Simulation summary

r2SCAN+rVV10 run on VOBr (Pmmn) finished: conduction-band effective mass = 3.76 m0
DFT-r2SCAN run on AgLaO₂ (R3̄m) finished: net magnetic moment μ = 0.00 Bohr magnetons per atom
DFT-r2SCAN run on LaFe₄P₁₂ (Im3̄) finished: volumetric mass density = 5.13 g/cm^3, decomposition energy ΔEd (compound minus competing phases) = -2 meV atom⁻¹, cohesive energy = 4.28 eV per atom, DOS at EF = 0.41 per eV per atom; vs measured: density = 5.08 g/cm³ (X-ray density, X-ray diffraction)
DFT-r2SCAN run on LaOsGe3 (I4mm) finished: plasma energy ħω_p (r2SCAN) = 3.75 eV, electrical resistivity of a square nanowire 8 nm wide at 300 K (r2SCAN) = 35.0 μΩ cm, electron-phonon resistivity at 77 K in the Ziman approximation = 5.63 μΩ cm, temperature coefficient of the phonon-limited resistivity at 300 K in r2SCAN = 0.356 % per K, electron transport lifetime τtr at 300 K (Drude model, r2SCAN) = 10.6 fs, resistivity ratio of the least conductive to the most conductive direction at the r2SCAN level = 1.8
DD-RSH-CAM with spin-orbit coupling run on LiGeBr₃ (R3c) finished: calculated VBM–CBM gap = 4.33 eV
r2SCAN+rVV10 run on Tl2BiBr5 (Pnma) finished: frequency of the lowest-lying optical mode = 22 cm-1, highest phonon frequency = 161 cm-1
r2SCAN+rVV10 run on MgAl₂Te₂Se₂ (R3̄m) finished: V/N = 27.7 Å³/atom
DFT-HSE06 run on Ba₅CaC₁₂O₁₂N₁₂ (P1̄) finished: calculated VBM–CBM gap = 5.95 eV
r2SCAN+rVV10 run on ordered GaBr₁.₅Cl₀.₅ (Cm) finished: enthalpy of formation = -0.94 eV per atom
r2SCAN, averaged at 300 K run on AgAlP₂S₆ (C2) finished: average hole effective mass = 0.91 m0
r2SCAN+rVV10, for the best-conducting or the mean polarisation run on In3NbS2 (P-6m2) (remark: above a zero of ε1 at 4.50 eV that is too damped to count) finished: energy of the first plasmon for the polarisation of highest conductivity or averaged over polarisations = 9.58 eV
DFT-r2SCAN run on Ni₃Be₂Si₄ (Pnnm) finished: enthalpy of formation = -0.33 eV per atom